Calculated properties

Calculations on VMo$_{2}$NbS$_{8}$ [P2/m] with DFT (r2SCAN) yield a density of 4.632 g/cm³, a mean distance to the nearest neighbour of 2.381 Å, a lattice constant a of 6.039 Å, a lattice constant b of 3.245 Å, a lattice constant c of 10.84 Å and a β of the conventional cell of 90.61 °.
With HSE12s, we obtain for Y2SeO6 [I-42m] (on the lattice of Y2SO6) a computed band gap of 6.28 eV.